DFT results

At the r2SCAN+rVV10 with HSE06 band edges level, Ag(110) on top of ZrOS(110) (remark: this method failed a lab check: a barrier's change between two metals on one substrate) shows an electron barrier of 0.973 eV and a hole barrier of 2.51 eV.
At the r2SCAN with HSE06 band edges level, Li on CdZnTe<sub>2</sub>(110) (remark: this method failed a lab check: a barrier's change between two contacts on one III–V crystal; this method failed a lab check: a barrier's change between two nitrides or other such compounds on Si or Ge) shows an electron barrier of -0.287 eV and a hole barrier of 1.76 eV.
At the r2SCAN+rVV10 with HSE06 band edges level, Fm-3m NbC(100) on Fm-3m MgO(100) (remark: this method failed a lab check: a barrier's change between two metals on one substrate) shows an electron barrier of 3.34 eV and a hole barrier of 3.35 eV.
According to r2SCAN with hybrid band edges, a 4H-SiC channel with an a-Zr<sub>0.6</sub>Be<sub>0.4</sub>O<sub>1.6</sub> dielectric (remark: a learned potential made the glass; this method failed a lab check: barrier for electrons) has an electron barrier of 0.545 eV.
According to r2SCAN+rVV10 with HSE06 band edges, LuIr<sub>2</sub>(111) on top of Na<sub>2</sub>S(111) (remark: this method failed a lab check: a barrier's change between two metals on one substrate) has an electron barrier of 0.441 eV and a hole barrier of 3.14 eV.
According to r2SCAN+rVV10 with HSE06 band edges, Sn(110) on top of cubic ZrO<sub>2</sub>(111) (remark: this method failed a lab check: a barrier's change between two metals on one substrate) has an electron barrier of 1.50 eV and a hole barrier of 3.49 eV.
According to r2SCAN+rVV10 with HSE06 band edges, the Na<sub>2</sub>O(110)/Cu(111) interface has an electron barrier of 1.02 eV.
According to r2SCAN+rVV10 with HSE06 band edges, V<sub>6</sub>C<sub>5</sub>(10-12) on top of BeS(110) (remark: this method failed a lab check: a barrier's change between two metals on one substrate) has an electron barrier of 1.49 eV and a hole barrier of 2.59 eV.
At the r2SCAN+rVV10 with HSE06 band edges level, VN(100) on top of Ba<sub>3</sub>In<sub>2</sub>O<sub>6</sub>(001) (remark: this method failed a lab check: a barrier's change between two metals on one substrate) shows an electron barrier of -0.558 eV and a hole barrier of 2.67 eV.
According to r2SCAN with HSE06 band edges, ZrSi<sub>2</sub> on InAlAs<sub>2</sub>(001) (remark: this method failed a lab check: a barrier's change between two contacts on one III–V crystal; this method failed a lab check: a barrier's change between two nitrides or other such compounds on Si or Ge) has an electron barrier of 0.433 eV and a hole barrier of 0.927 eV.
According to r2SCAN+rVV10 with HSE06 band edges, ScB<sub>2</sub>(10-11) on top of Hf<sub>2</sub>N<sub>2</sub>S(0001) (remark: this method failed a lab check: a barrier's change between two metals on one substrate) has an electron barrier of -0.0686 eV and a hole barrier of 1.82 eV.
At the r2SCAN+rVV10 with HSE06 band edges level, the CaO(001)/Sn(100) interface shows an electron barrier of 2.53 eV.
According to r2SCAN+rVV10 with HSE06 band edges, monolayer PtTe2 on W(100) (remark: the sheet didn't stay whole; this method failed a lab check: a barrier's change between two contacts, against spectra) has an electron barrier of 1.26 eV and a hole barrier of -0.605 eV.
At the r2SCAN+rVV10 with HSE06 band edges level, ML ZrS<sub>2</sub> contacted by Td-MoTe<sub>2</sub> (remark: this method failed a lab check: a barrier's change between two contacts, against spectra) shows an electron barrier of 0.268 eV and a hole barrier of 1.72 eV.
According to r2SCAN+rVV10 with HSE06 band edges, TaO<sub>2</sub>(110) on top of Ca<sub>3</sub>SiO(110) (remark: this method failed a lab check: a barrier's change between two metals on one substrate) has an electron barrier of 0.953 eV and a hole barrier of -0.399 eV.
According to r2SCAN+rVV10 with HSE06 band edges, Y<sub>2</sub>C(0001) on top of rhombohedral InSe(0001) (remark: this method failed a lab check: a barrier's change between two metals on one substrate) has an electron barrier of -0.220 eV and a hole barrier of 1.34 eV.
According to r2SCAN+rVV10 with HSE06 band edges, ScSe(100) on top of Sb<sub>2</sub>S<sub>3</sub>(101), lattice match 2 (remark: this method failed a lab check: a barrier's change between two metals on one substrate) has an electron barrier of 0.190 eV and a hole barrier of 1.59 eV.
At the r2SCAN+rVV10 with HSE06 band edges level, Co<sub>2</sub>Al<sub>9</sub>(001) on top of AlP(100) (remark: this method failed a lab check: a barrier's change between two metals on one substrate) shows an electron barrier of 1.00 eV and a hole barrier of 1.26 eV.
According to r2SCAN+rVV10 with HSE06 band edges, NiAl(111) on top of Sr<sub>3</sub>P<sub>2</sub>O<sub>8</sub>(0001) (remark: this method failed a lab check: a barrier's change between two metals on one substrate) has an electron barrier of 4.21 eV and a hole barrier of 3.33 eV.
At the r2SCAN+rVV10 with HSE06 band edges level, TaAs<sub>2</sub>(20-1) on top of SrF<sub>2</sub>(111), lattice match 2 (remark: this method failed a lab check: a barrier's change between two metals on one substrate) shows an electron barrier of 3.59 eV and a hole barrier of 5.48 eV.
According to r2SCAN+rVV10 with HSE06 band edges, TaSi<sub>2</sub>(10-11) on top of Rb<sub>2</sub>S<sub>3</sub>(010) (remark: this method failed a lab check: a barrier's change between two metals on one substrate) has an electron barrier of 0.667 eV and a hole barrier of 1.73 eV.
According to r2SCAN+rVV10 with HSE06 band edges, Fm-3m Cu(110) on R-3m B6P(10-11) (remark: this method failed a lab check: a barrier's change between two metals on one substrate) has an electron barrier of 1.65 eV and a hole barrier of 1.55 eV.
According to r2SCAN+rVV10 with HSE06 band edges, Fm-3m Ag(111) on Pnna BiNbO4(010) (remark: this method failed a lab check: a barrier's change between two metals on one substrate) has an electron barrier of 1.73 eV and a hole barrier of 2.41 eV.
According to r2SCAN+rVV10 with HSE06 band edges, MoP(10-10) on top of AlTaO<sub>4</sub>(010) (remark: this method failed a lab check: a barrier's change between two metals on one substrate) has an electron barrier of 2.72 eV and a hole barrier of 2.26 eV.
According to r2SCAN+rVV10 with HSE06 band edges, P4/nmm ZrS(001) on Fm-3m SrO(100) (remark: this method failed a lab check: a barrier's change between two metals on one substrate) has an electron barrier of 1.85 eV and a hole barrier of 2.93 eV.
At the r2SCAN+rVV10 with HSE06 band edges level, Al(111) on top of BaAl<sub>2</sub>O<sub>4</sub>(10-10), lattice match 2 (remark: this method failed a lab check: a barrier's change between two metals on one substrate) shows an electron barrier of 1.32 eV and a hole barrier of 4.31 eV.
According to r2SCAN+rVV10 with HSE06 band edges, hexagonal YSi<sub>2</sub>(10-11) on top of Ag<sub>5</sub>SbS<sub>4</sub>(010) (remark: this method failed a lab check: a barrier's change between two metals on one substrate) has an electron barrier of 0.490 eV and a hole barrier of 0.990 eV.
According to r2SCAN+rVV10 with HSE06 band edges, IrSi(010) on top of ZrSe<sub>3</sub>(001) (remark: this method failed a lab check: a barrier's change between two metals on one substrate) has an electron barrier of 0.0415 eV and a hole barrier of 0.905 eV.
According to r2SCAN+rVV10 with HSE06 band edges, Fm-3m LaMg3(110) on P-6m2 InSe(0001), fit 2 (remark: this method failed a lab check: a barrier's change between two metals on one substrate) has an electron barrier of 0.639 eV and a hole barrier of 0.462 eV.
According to r2SCAN+rVV10 with HSE06 band edges, ML GeSe contacted by Zn(0001) (remark: this method failed a lab check: a barrier's change between two contacts, against spectra) has an electron barrier of 0.764 eV and a hole barrier of 1.11 eV.
At the r2SCAN+rVV10 with HSE06 band edges level, TiN(100) on top of La<sub>2</sub>O<sub>2</sub>Se(0001) (remark: this method failed a lab check: a barrier's change between two metals on one substrate) shows an electron barrier of 0.624 eV and a hole barrier of 2.64 eV.
According to r2SCAN+rVV10 with HSE06 band edges, Fm-3m Pt(100) on I-42d CuBS2(110) (remark: this method failed a lab check: a barrier's change between two metals on one substrate) has an electron barrier of 1.58 eV and a hole barrier of 1.15 eV.